- Ag$_5$SbS$_4$(010) with a Sb$_2$Te$_3$(0001) overlayer, coincidence cell 2: r2SCAN+rVV10 with HSE06 band edges valence-band offset (film minus the substrate) 1.14 eV, conduction-band offset (film minus the substrate) -0.131 eV
- RbNdS$_2$(10$\bar{1}$1) with a KF(100) overlayer, coincidence cell 3: r2SCAN+rVV10 with HSE06 band edges (remark: 4f levels left out) valence-band offset (film minus the substrate) -2.68 eV, conduction-band offset (film minus the substrate) 2.64 eV